- (112̄0) Mg₂AsCl surface (space group R3m), thickness t = 6.5 Å: HSE06 calculated E_gap 1.32 eV
- AuAlTe₂ (space group R3m): vdW-DF-cx (remark: doubtful: it includes the strain energy of another functional's geometry) E_form -0.04 eV per atom
- Sc₃InN₄ (space group Pm3̄m), neutral missing Sc atom, 32-atom supercell: r2SCAN avg. 1NN radial relaxation around the defect (+ outward, − inward) 0.137 Å, largest atomic shift in the host crystal 0.139 Å
- ScZnSi (space group P-6m2), neutral B interstitial, 36-atom cell, from the pure elements: MACE-MPA-0 (machine-learned potential) (remark: doubtful: it relaxed to a cell whose proportions differ from the given one's by over 8%) formation energy 0.97 eV
- (110) zinc-blende CdS surface, thickness t = 6.2 Å: PBEsol valence band maximum below the vacuum level 5.87 eV [experimental value: CdS (phase not stated): ionisation energy 6.7 eV (single crystal, (110) face, 1x1 surface)]
- In₃GaAlPAs₄ (space group Cm): vdW-DF (remark: doubtful: it includes the strain energy of another functional's geometry) mixing enthalpy with respect to Imm2 Ga₄AlPAs₄ and Imm2 In₄AlPAs₄ 5.146 meV/atom
- InCu3O2 (space group P2), (100) surface, 13.6 Å film: MACE-MPA-0+D3(BJ) (machine-learned potential) surface energy γ 0.77 J m⁻²
- LiTiO₂, slab cut parallel to the (001) plane, ≈8 Å thick, Ti → Ni substitution at the outermost Ti sites: PBEsol work function 4.40 eV
- NiIn2 (space group I4/mcm): PBE a-axis lattice constant 6.456 Å, lattice constant c 5.497 Å, crystal density 8.360 g cm⁻³, mean nearest-neighbor separation 2.751 Å, minimum distance between any two atoms 2.748 Å
- (112̄0) In₂AlAs₂Sb surface (space group P3m1), thickness t = 6.5 Å: PBE CBM depth below vacuum 4.57 eV
- NiAs, slab cut parallel to the (112̄0) plane, ≈7 Å thick, Ni → Fe substitution at the outermost Ni sites: PBEsol work function 4.95 eV
- NaScO₂ (space group I4₁/amd), Zr atom occupying a Sc lattice site, 1 out of 8: PBEsol (remark: doubtful) net spin magnetisation per cell 0.333 μ_B, largest atomic spin magnetic moment 0.086 μ_B
- (112̄0) TiSiC₂ surface (space group P6₃mc), thickness t = 6.3 Å: PBEsol CBM depth below vacuum 3.53 eV
- NiO (space group Fm-3m), (110) surface, 8.6 Å film: LDA (VWN) (remark: doubtful) calculated E_gap 0.00 eV [experimental value: bulk NiO (Fm-3m): band gap 4.2 eV (probably optical gap)]
- BN (space group P-6m2), neutral B vacancy (site 2 of 2), 36-atom cell: r²SCAN+rVV10 net spin magnetisation per cell 3 μ_B, largest atomic spin magnetic moment 0.598 μ_B
- beta-MoB (space group Cmcm), (001) surface, 7.7 Å film: PBEsol density of states within about 0.2 eV of the Fermi energy 0.681 states/eV per atom